{"formula": "pristine tungsten (110) substrate", "case": "Si atom (in C3H7Si; bonded to C, and to 4 W of the surface) of reacted Si(nPr)Cl3 (split into C3H7Si (on W) and 3 × Cl (on W)), surface concentration Γ = 0.88 nm⁻²", "xc": "RPBE ΔSCF on r²SCAN+rVV10 geometries", "remark": "not checked against measurements; other products may be lower", "core-level Si 2p3/2 binding-energy shift (relative to Si bonded to C and 3 Cl in gaseous Si(nPr)Cl3, after adding the adsorbate-free surface's work function) [eV]": -5.23}
{"formula": "amorphous InGaZnO4 cooled from the melt at 270 K/ps", "case": "Zn atom (bonded to 5 O at 1.92 to 2.30 Å), no defects, quench #4", "xc": "r²SCAN with semicore states", "remark": "such values missed their lab check; a learned potential made the glass", "electric quadrupole interaction constant C_Q(⁶⁷Zn) [MHz]": -31.7}
{"formula": "the reaction PFO* → PF* + O* on Ir(111)", "xc": "harmonic transition-state theory on r²SCAN+rVV10//rev-vdW-DF2", "remark": "the same calculation in rev-vdW-DF2 missed its lab check on barriers", "log10 k_fwd (s⁻¹) at 200 °C": -5.0, "log10 k_fwd (s⁻¹) at 300 °C": -1.8, "log10 k_fwd (s⁻¹) at 400 °C": 0.4, "log10 of the reverse rate constant in s⁻¹ at 300 °C, per site at unit coverages": 0.9}
{"formula": "Al2O3 in its bulk form", "sg": "R-3c", "case": "etch reaction 1/2 Al2O3(s) + 3 CH3COOH(g) → Al(CH3COO)3(g) + 1.5 H2O(g)", "xc": "rev-vdW-DF2//r²SCAN+rVV10", "remark": "only r2SCAN+rVV10 has a lab check's verdict", "energy of the overall reaction per atom removed [eV]": 0.43}
{"formula": "isolated neutral Li–Y atom pair", "case": "spin-polarized (unrestricted), lowest state found", "xc": "scalar-relativistic r²SCAN", "expectation value of the total spin-squared operator S² at r = 1.4 Å": 2.09, "expectation value of the total spin-squared operator S² at r = 1.5 Å": 2.10, "expectation value of the total spin-squared operator S² at r = 1.6 Å": 2.12, "expectation value of the total spin-squared operator S² at r = 1.8 Å": 2.17, "expectation value of the total spin-squared operator S² at r = 2 Å": 2.23, "expectation value of the total spin-squared operator S² at r = 2.2 Å": 2.27}
{"formula": "gas-phase dissociative ionization e⁻ + SiH2(vinyl) → SiH(vinyl) + H⁺ + 2 e⁻", "xc": "r²SCAN-D4//ωB97X-D3(BJ)", "remark": "not checked against measurements", "0 K thermochemical limit for the reaction [eV]": 16.71}
{"formula": "the gas-phase dissociation GeBr → Ge + Br", "xc": "B2GP-PLYP-D3(BJ)//ωB97X-D3(BJ)", "remark": "not checked against measurements; an atom's spin-orbit lowering may be too small", "BDE(0 K) [eV]": 3.51}
{"formula": "tetragonal YNi2Si2", "sg": "I4/mmm, no. 139", "case": "r2SCAN-relaxed structure", "xc": "r²SCAN + SOC", "G/A (ballistic) across (001) [×10¹⁵ S/m²]": 0.781, "G/A (ballistic) across (100) [×10¹⁵ S/m²]": 0.667, "G/A (ballistic) across (110) [×10¹⁵ S/m²]": 0.639, "G/A (ballistic) across (101) [×10¹⁵ S/m²]": 0.710, "G/A (ballistic) across (111) [×10¹⁵ S/m²]": 0.668}